Computed values

formula	case	method	computed band gap E_g [eV]
tungsten ditelluride	two-dimensional structure, parallel-stacked bilayer, Te on top of W	DFT (LDA)	1.1